Simulation summary

Task: estimate the DFT-HSE06 result for a Sn_Hf-O_i pair in monoclinic hafnia (space group #14) (remark: the host may rearrange around Sn_Hf–O_i(-4)).
Answer: net spin moment (charge -4) 0 μB

Task: estimate the DFT-HSE06 result for a C_Si-H_i pair in beta-silicon carbide.
Answer: net spin moment (charge +1) 0 μB and net spin moment (charge 0) 1 μB